formula  case  method  remark  result
process MoO₂(NH)Cl(a) → MoO₂(HCl)N(a) on a β-Mo₂N(001) slab terminated by Mo/N  -  rev-vdW-DF2  this method puts whole depositions too far uphill; the program warned about an electronic state  reaction energy (each species adsorbed separately) 2.27 eV
bond scission of adsorbed IrCl(CO) that gives Ir(CO)* and Cl* on iridium (111)  -  optB88-vdW//rev-vdW-DF2  this method puts whole depositions too far uphill  reaction energy (each species adsorbed separately) 0.49 eV
hydrogen transfer from adsorbed Ta(CH₃)₂(NH₃)Cl₂ to the N-terminated ε-TaN(101̄1) surface to form adsorbed Ta(CH₃)₂(NH₂)Cl₂  -  RPBE//rev-vdW-DF2  this method puts whole depositions too far uphill  reaction energy (each species adsorbed separately) -0.95 eV
bare Ge(100), with buckled dimers (p(2×2))  reaction PCl3 → PCl2* + Cl*, 1.28 nm² cell  r2SCAN+rVV10  not checked against measurements  reaction energy (from the separated reactants to the adsorbed products) -2.23 eV
the reaction ZrCp2* + H* → Zr(Cp)* + CpH* on Si-terminated ZrSi2(021) (axes c < a < b)  -  optB88-vdW//rev-vdW-DF2  this method puts whole depositions too far uphill  reaction energy (each species adsorbed separately) -0.09 eV
the reaction SiH3N(C(CH3)(NCH3))(CH3)* → SiH2N(C(CH3)(NCH3))(CH3)* + H* on Co/Si-terminated CoSi(100)  -  optB88-vdW//rev-vdW-DF2  not checked against measurements  reaction energy (each species adsorbed separately) -0.21 eV
the reaction AlH2(N(CH3)2)* → AlH(N(CH3)2)* + H* on Al/Ir-terminated IrAl(110)  -  optB88-vdW//rev-vdW-DF2  this method puts whole depositions too far uphill; a bond is so stretched that an adsorbate may be little more than its pieces  reaction energy (each species adsorbed separately) -0.22 eV
the reaction Ti(N(CH3)2)4* + H* → Ti(N(CH3)2)3* + HN(CH3)2* on Si-terminated C49-TiSi2(021) (axes a < c < b)  -  rev-vdW-DF2  this method puts whole depositions too far uphill  reaction energy (each species adsorbed separately) -0.66 eV
W(CH₂)(CH₃)(a) → W(CH₃)(a) + CH₂(a) on the tungsten (110) surface  -  optB88-vdW//rev-vdW-DF2  this method puts whole depositions too far uphill  reaction energy (each species adsorbed separately) -0.04 eV
bond scission of adsorbed CF₃ that gives CF₂* and F* on copper (111)  -  r2SCAN+rVV10//rev-vdW-DF2  not checked against measurements  reaction energy (each species adsorbed separately) 0.04 eV
Al(CH₃)₂Cl* → Al(CH₃)Cl* + CH₃* on Al/Co-terminated CoAl(110)  -  r2SCAN+rVV10//rev-vdW-DF2  this method puts whole depositions too far uphill; the slab's lower magnetic state isn't used  reaction energy (each species adsorbed separately) -0.85 eV
*CH₃CH₂OH + *Cl → *CH₃CH₂O + *HCl on Ni(111)  -  RPBE//rev-vdW-DF2  not checked against measurements  reaction energy (each species adsorbed separately) 1.06 eV
low-cristobalite SiO₂(101) with 4.9 single silanol groups per square nanometre  reaction O-Sn(NMe2)3* → O-SnH(NMe2)2* + MeN=CH2 (β-hydride elimination; following O-H* + Sn(NMe2)4 → O-Sn(NMe2)3* + HNMe2; the grafted Sn is bonded to one O of the surface), slab model with a 1.63 nm² lateral cell  ωB97M-V//r2SCAN+rVV10  not checked against measurements  reaction energy (to the separated products, at the best site found) 1.32 eV
amorphous Al3O3N  reaction Al-O + H2O → Al-OH + H-O of one molecule with one Al-O bond, at one 1.72 Å bond picked as typical, with the attacked Al bonded to 3 O and 1 N, and the leaving O to 3 Al at angles of 109° and 144° to the bond  PBE0-D3(BJ) on r2SCAN+rVV10 geometries  the same calculation in r2SCAN+rVV10 missed its lab check on reaction energies; a learned potential made the glass; other bonds change too; the search is unsure in glasses with a metal; the attacked bond doesn't fully break; includes a lasting rearrangement of the glass  reaction energy (from the free gas and the empty glass, negative if favourable) 0.84 eV
reaction Al(Me-amd)Cl* → AlCl* + Me-amd* on Al-terminated θ-CuAl2(001)  Me-amd: N,N'-dimethylacetamidinate  optB88-vdW//rev-vdW-DF2  this method puts whole depositions too far uphill  reaction energy (each species adsorbed separately) 0.51 eV
the reaction Al(CH3)2Cl2* + NiCl* → Al(CH3)Cl2* + Ni(CH3)Cl* on Al/Ni-terminated NiAl(110)  -  optB88-vdW//rev-vdW-DF2  this method puts whole depositions too far uphill  reaction energy (each species adsorbed separately) -0.52 eV
amorphous Si₃N₄ surface with 4.3 NH₂ nm⁻² and 4.3 NH nm⁻²  reaction N-H* + Mo(C6H6)2 → N-Mo(C6H6)(C6H6·H)*, 1.16 nm² of surface per supercell  HSE06-D3(BJ)//r2SCAN+rVV10  not checked against measurements; a structure isn't fully relaxed; its edge-sharing tetrahedra may be unusually reactive; one patch of a glass that a learned potential made; the slab has a lower form  reaction energy (from the separated reactants to the adsorbed products) 0.25 eV
Cl-terminated Si(100)-(2×1), one Cl per dimer atom  etch step (*Ge)SiCl3 + Cl2(g) → *GeCl + SiCl4(g) (Cl2 breaking the last Si-Ge back bond; once the site has reacted with 2 Cl2; Ge in place of three of the site's Si neighbours), periodic surface cell, 1.18 nm² in area  ωB97M-V//r2SCAN+rVV10  not checked against measurements; includes the strain of a crowded layer  reaction energy (from the separated reactants to the separated products) -3.85 eV
reaction Ru(acac)2* + O* → Ru(acac)* + CH3C(O)2CHC(CH3)O* on Ru(0001)  acac: acetylacetonate  RPBE//rev-vdW-DF2  this method puts whole depositions too far uphill  reaction energy (each species adsorbed separately) -0.04 eV
the reaction CHC(CF3)O* → CC(CF3)O* + H* on Rh(111)  -  optB88-vdW//rev-vdW-DF2  not checked against measurements  reaction energy (each species adsorbed separately) 0.02 eV
adsorbate-free GaP(110)  reaction N (adatom) + P (top layer) → N (top layer) + P (adatom) (an adatom's exchange into the top layer), slab model with a 1.25 nm² lateral cell  RPBE//r2SCAN+rVV10  not checked against measurements  reaction energy 0.65 eV; reaction energy (to the product, at the best site found) -0.22 eV
bond scission of adsorbed Al(CH₃)Cl that gives Al(CH₃)* and Cl* on molybdenum (111)  -  rev-vdW-DF2  this method puts whole depositions too far uphill  reaction energy (each species adsorbed separately) -0.20 eV
bond-breaking step that turns adsorbed CHCHCH into adsorbed CHCHC plus hydrogen adatom on N/Ti-terminated TiN(100)  -  optB88-vdW//rev-vdW-DF2  not checked against measurements  reaction energy (each species adsorbed separately) 0.78 eV
otherwise chlorine-covered silicon (001)-(2×1) surface  reaction GeCl2(g) → GeCl2* (addition to dangling bonds; the Ge atom bridges the two sites) at the two atoms of one dimer (bare Ge and bare Ge), slab model with a 2.36 nm² lateral cell  RPBE//r2SCAN+rVV10  not checked against measurements  reaction energy (from the separated reactants to the product) 0.02 eV
amorphous InGaZnO4 with 6.9 OH per nm²  reaction O-Hf(NMe2)3* + H2O → O-Hf(NMe2)2(OH)* + HNMe2 (co-reactant's ligand exchange; following O-H* + Hf(NMe2)4 → O-Hf(NMe2)3* + HNMe2; the grafted Hf is bonded to one O and one OH of the surface), 1.16 nm² cell  rev-vdW-DF2//r2SCAN+rVV10  not checked against measurements; one patch of a glass that a learned potential made; other bonds change too  reaction energy (from the separated reactants to the separated products) -0.88 eV; reaction energy (from the separated reactants to the adsorbed products, before desorption) -1.62 eV; desorption energy of the gaseous product 0.74 eV
the reaction CH3CHCH* → CH2CHCH* + H* on Ni/Si-terminated NiSi(111)  -  RPBE//rev-vdW-DF2  not checked against measurements  reaction energy (each species adsorbed separately) 0.18 eV
amorphous HfO₂ with 6.7 OH per 100 Å² of surface  reaction O-H* + HfCp2Cl2 → O-Hf(C5H5)Cl2* + CpH (HfCp2Cl2 = dichlorobis(cyclopentadienyl)hafnium) at a full inhibitor layer of acetic acid (bound by AcOH + OH* → C2H3O2* + H2O; 6.7 per nm²), less one molecule per cell,, 1.19 nm² of surface per supercell  ωB97M-V//r2SCAN+rVV10  not checked against measurements; a surface atom is drawn up, over an unknown barrier; one patch of a glass that a learned potential made  reaction energy (from the separated reactants to the adsorbed products) -1.07 eV; reaction energy (from the separated reactants to the separated products) -0.60 eV
bond-breaking step that turns adsorbed Al(C₂H₅)I₂ into adsorbed Al(C₂H₅)I plus iodine adatom on Al/Sc-terminated Al₃Sc(111)  -  r2SCAN+rVV10//rev-vdW-DF2  this method puts whole depositions too far uphill  reaction energy (each species adsorbed separately) -0.10 eV
H atom transfer from adsorbed Si₂H₆ to the Si-terminated (112) surface of tetragonal WSi₂, leaving SiH₃SiH₂*  -  optB88-vdW//rev-vdW-DF2  not checked against measurements  reaction energy (each species adsorbed separately) -1.22 eV
Mo native oxide, modeled as a-MoO₃ with 4.1 OH/nm²  reaction OH* + BuPO3H2 → O2P(OH)Bu* + H2O (BuPO3H2 = butylphosphonic acid), 1.46 nm² of surface per supercell  optB88-vdW//r2SCAN+rVV10  not checked against measurements; one patch of a glass that a learned potential made; the path is probably at a poor site  reaction energy (from the separated reactants to the adsorbed products) -1.52 eV; reaction energy (from the separated reactants to the separated products) -0.41 eV; desorption energy of the gaseous product 1.11 eV
the reaction SiBr3Cl* → SiBr2Cl* + Br* on Si-terminated tetragonal MoSi2(112)  -  optB88-vdW//rev-vdW-DF2  not checked against measurements  reaction energy (each species adsorbed separately) -1.58 eV
low-k organosilicate glass (SiCOH) with a 2:3 CH3:Si ratio (Si₂₇C₁₈O₄₅H₅₄ supercell)  reaction Si-O + NH3 → Si-NH2 + H-O of one molecule with one Si-O bond, at a typical Si–O–Si linkage of 139°, breaking bond 1.61 Å, target Si bonded to 4 O, leaving O to 2 Si  r2SCAN on r2SCAN+rVV10 geometries  the same calculation in r2SCAN+rVV10 missed its lab check on reaction energies; the glass is a bond-switching model  reaction energy (from the free gas and the empty glass, negative if favourable) 0.90 eV